When a Sn_Hg center in ZnHgCdS3 in P2_1 (1 in 6) is calculated with r²SCAN+SOC (remark: doubtful: it includes the strain energy of another functional's geometry), the energy of substitution is 0.53 eV.